Simulation summary

Ti-site co-substituted α-PbO2-type TiO2 (2 Zn + 4 Sb, 12-f.u. cell) (stress-free P1 structure, lowest-energy arrangement identified) was studied in r2SCAN+rVV10 (remark: not checked against measurements; the α-PbO2-type cell's phonons weren't tested), where its mean bond length of Sb equals 1.985 Å, its effective coordination number of Sb equals 6, its mean bond length of Ti equals 1.938 Å, its effective coordination number of Ti equals 5.4, its mean bond length of Zn equals 2.075 Å and its effective coordination number of Zn equals 5.6.